Within DFT-LDA, FeCrCl4 (space group Cm, monoclinic) (+2.4% biaxial strain in the (001) plane) is found to have a net magnetization of 1.31 Bohr magnetons per atom.

Within MACE-MPA-0 (machine-learned potential), FeCoNi2 (space group Fm-3m) is found to have an atomic volume of 11.4 A^3/atom.

Within CHGNet 0.3.0 (machine-learned potential), Ti2ZrHfGe4Si4 (space group C2, monoclinic) (+1.2% uniaxial strain along [100]) is found to have an atomic volume of 16.5 A^3/atom.

Zn3CdMg2O6 (space group P3m1, trigonal) was studied in PBE+D3 (remark: doubtful: it includes the strain energy of another functional's geometry), where its formation energy per atom equals -1.74 eV atom⁻¹.

GeSiO4 (space group P321, trigonal) was studied in r²SCAN, where its electron effective mass m* equals 0.57 mₑ.

VTi3O8 (space group P-4m2, tetragonal) (+3% uniaxial strain along [001]) was studied in r²SCAN (remark: doubtful: the average over energy may be far from the value at the Fermi level itself, and can even change the other way), where its density of electronic states g(E) within roughly 0.4 eV on either side of the Fermi level equals 0.223 states/eV per atom and its spin polarization near E_F equals 99.37 %.

Within DFT-LDA, SiNiGe (space group P63/mmc) (remark: without LO-TO splitting) is found to have a highest optical phonon frequency at Γ of 338 cm-1.

Within r2SCAN+rVV10, SnVS2Se2 (space group P3m1, trigonal) is found to have a net magnetization of 0.17 Bohr magnetons per atom.

SnFe6Ge2Si3 (space group P3m1, trigonal) (+2.4% uniaxial strain along [0001]) was studied in SevenNet-0 (machine-learned potential), where its elastic strain energy equals 3.658 meV per atom and its σ (uniaxial, tension positive) equals 3.689 GPa.

Within GGA-PBE, MoTi (space group Cmmm, orthorhombic) (-0.5% uniaxial strain along [010]) is found to have a largest Ti–ligand distance in the first coordination shell of 3.179 Å and an average Poisson strain of 0.190 %.

Within RPBE, SnGeTiSiO8 (space group Imm2, orthorhombic) is found to have an electron effective mass m* of 1.48 mₑ.

IrPtSi2 (space group Pmn2_1, orthorhombic) was studied in GGA-PBEsol, where its formation energy per atom equals -0.79 eV atom⁻¹.

Within GGA-PBEsol, a 2D form of vanadium tribromide (VBr3) is found to have an a of 6.305 Å, a mean NN distance of 2.509 Å, a thickness between the outermost atoms of 2.899 Å, a shortest V–neighbor distance in the first coordination shell of 2.509 Å and a largest V–ligand distance in the first coordination shell of 2.509 Å.

Within LAK, Cu3TeS3Cl (space group R3m) is found to have a calculated band gap of 1.05 eV.

Au2In2O3S3 (space group C2, monoclinic) was studied in r²SCAN (remark: doubtful: it includes the strain energy of another functional's geometry), where its formation energy per atom equals -0.65 eV atom⁻¹.

Within HSE06@PBE, Sn4ZrS8Se2 (space group P3m1, trigonal) is found to have a calculated minimum direct band gap of 1.894 eV.

CdLi6Cl8 (space group Fm-3m, cubic) was studied in PET-MAD-S 1.6 (machine-learned potential), where its compression modulus equals 31 GPa.

Within rev-vdW-DF2, W4AlC3 (space group P63/mmc) is found to have a calculated band gap of 0.00 eV.

Within DFT-LDA, Sb3AlAs4 (space group Pmm2, orthorhombic) is found to have a formation energy per atom of -0.02 eV atom⁻¹.

Within r²SCAN, Sc3YLu2O9 (space group P3m1, trigonal) (+3% biaxial strain in the (0001) plane, other dimensions held) is found to have a calculated minimum direct band gap of 4.175 eV.

Within GGA-PBE, CrMoBe4 (space group P-3m1, trigonal) is found to have a maximum atom-resolved spin moment of 1.330 μ_B.

Hf2GeSiO8 (space group I-4m2, tetragonal) was studied in GGA-PBEsol, where its electron effective mass m* equals 0.55 mₑ.

Within PET-OMat-S (machine-learned potential), Sc2VS4Cl2 (space group I4/mmm) (remark: without LO-TO splitting) is found to have a highest optical phonon frequency at Γ of 378 cm-1.

MgZn2O3 (space group Imm2) (at 5 GPa) was studied in r²SCAN, where its electron effective mass m* equals 0.27 mₑ.